Q: What does optB86b-vdW give for a bilayer of GaSe-type GaInS2 (S-In-Ga-S from the bottom) on GaSe sliding from AbbA BccB to AbbA CaaC stacking (bottom-up stacking notation, uppercase anions, strained into a commensurate 1×1 cell) (remark: not checked against measurements)?
A: The lattice parameter is 3.749 Å, the Δ(V$_{vac}$,top − V$_{vac}$,bottom) is 22.3 mV and the reversible 2D polarisation P$_{⊥}$ (half the absolute change in perpendicular dipole moment per unit area) is 0.099 pC/m.

Q: What does r2SCAN+rVV10 give for a bilayer of SnSSe (Se-Sn-S from the bottom) on SnSSe (S-Sn-Se from the bottom) sliding from AbC AcB to AbC BaC stacking (stacking sequence read from the bottom up, capital letters denote anions) (remark: not checked against measurements)?
A: The unit-cell parameter frozen at the single-layer value is 3.736 Å, the absolute value of the vacuum potential step across an isolated SnSSe layer held at this lattice is 0.301 V, the Δ(V$_{vac}$,top − V$_{vac}$,bottom) is -6.0 mV, the reversible 2D polarisation P$_{⊥}$ (half the absolute change in perpendicular dipole moment per unit area) is 0.027 pC/m, the E$_{b}$ is 16.09 meV/Å² and the barrier height along the sliding path is 16.86 meV per unit cell.

Q: What does optB86b-vdW give for a bilayer of SnSSe (Se-Sn-S from the bottom) on GaSe sliding from AbbA BcA to AbbA CaB stacking (bottom-up stacking notation, uppercase anions, strained into a commensurate 1×1 cell) (remark: not checked against measurements)?
A: The lattice parameter is 3.762 Å, the Δ(V$_{vac}$,top − V$_{vac}$,bottom) is 64.3 mV and the reversible 2D polarisation P$_{⊥}$ (half the absolute change in perpendicular dipole moment per unit area) is 0.285 pC/m.

Q: What does LDA give for a 3-layer stack of α-In2Se3-type In2S3 (fourfold side down) in AbBcA BcCaB CaAbC stacking (stacking sequence read from the bottom up, capital letters denote anions) (remark: not checked against measurements)?
A: The unit-cell parameter frozen at the single-layer value is 3.824 Å.